## dissociation of gaseous Hf(NCO)2⁻ into Hf(NCO) and NCO⁻
ωB97M-V//ωB97X-D3(BJ) results
remark: not checked against measurements
E_diss at 0 K: 3.10 eV

## gas-phase dissociation Hdmap⁺ → (CH3)2NCH2C(CH3)OH⁺ (rearranged) + H, parent molecule: 1-dimethylamino-2-propanol
ωB97M-V//ωB97X-D3(BJ) results
remark: not checked against measurements
E_diss at 0 K: 1.20 eV

## gas-phase dissociation GaMe2Ph⁻ → GaMePh + CH3⁻
ωB97M-V//ωB97X-D3(BJ) results
remark: not checked against measurements
E_diss at 0 K: 3.30 eV

## gas-phase dissociation c-C4F8⁻ → c-C4F7 + F⁻, parent molecule: octafluorocyclobutane
ωB97M-V//ωB97X-D3(BJ) results
remark: not checked against measurements
E_diss at 0 K: 2.23 eV

## gas-phase dissociation Sc(MeCp)3⁺ → Sc(MeCp)2 + MeCp⁺
ωB97M-V//ωB97X-D3(BJ) results
remark: not checked against measurements; a ground state's spin is unsure
E_diss at 0 K: 4.38 eV

## dissociation of GaFCl2⁻ into GaCl2 and F⁻ in the gas phase
ωB97M-V//ωB97X-D3(BJ) results
remark: not checked against measurements
E_diss at 0 K: 3.70 eV

## gas-phase dissociation Mo(MeCp)2⁺ → Mo(MeCp)⁺ + MeCp
ωB97M-V//ωB97X-D3(BJ) results
remark: not checked against measurements
E_diss at 0 K: 5.33 eV

## the gas-phase dissociation FeOCl2⁺ (rearranged) → FeCl2 + O⁺
ωB97M-V//ωB97X-D3(BJ) results
remark: not checked against measurements; the double hybrid and the other functionals disagree; unsure, as CCSD(T) disagrees
E_diss at 0 K: 5.66 eV

## the gas-phase dissociation CFCl2I⁻ → CFCl2 + I⁻
ωB97M-V//ωB97X-D3(BJ) results
remark: not checked against measurements
E_diss at 0 K: 0.46 eV

## the gas-phase dissociation SiFI⁻ → SiI + F⁻
ωB97M-V//ωB97X-D3(BJ) results
remark: not checked against measurements
E_diss at 0 K: 3.96 eV

## gas-phase dissociation GaH2Et⁻ → GaH2 + C2H5⁻
ωB97M-V//ωB97X-D3(BJ) results
remark: not checked against measurements
E_diss at 0 K: 3.34 eV

## dissociation of gas-phase HfH2Cl⁺ into HfHCl⁺ and H
ωB97M-V//ωB97X-D3(BJ) results
remark: not checked against measurements
E_diss at 0 K: 2.96 eV